monoclinic P21/c Hf0.5Zr0.5O2 with 6.25% cation-site Ho doping and 1.56% of O sites vacant for charge compensation, stress-free, one quasi-random Hf15Zr15Ho2O63 cell by r²SCAN+rVV10 => average Bader charge of Ho 2.20 e, average Bader charge of Hf 2.72 e, average Bader charge of Zr 2.68 e, average Bader charge of O -1.35 e